Compound; Symmetry; Case; Method; Remark; Result
Fe2Co3; -; (0001) film, about 10 Å thick ({111} on the underlying cubic axes); r2SCAN; not the ground state; "density of states within about 0.2 eV of the Fermi level 0.937 states/eV per atom; spin polarisation near the Fermi level -72.15 %; largest spin moment on one atom 2.809 μB"
ReIr4; I4/m; -; MACE-MPA-0 (machine-learned potential); -; "shear modulus (Hill average) 235.0 GPa; Young's modulus (Hill average) 589.7 GPa; elastic constant C11 687.4 GPa; elastic constant C12 241.8 GPa; elastic constant C13 272.1 GPa; elastic constant C33 655.0 GPa"
TaAs2; I4/mmm; (001) surface, 8.5 Å film; HSE06; -; work function 4.9 eV
rhombohedral barium aluminum tantalate; R-3m; Cd_Al defect (site 1 of 2), 1 in 4; HSE06; doubtful: it includes the strain energy of another functional's geometry; substitution energy 7.3 eV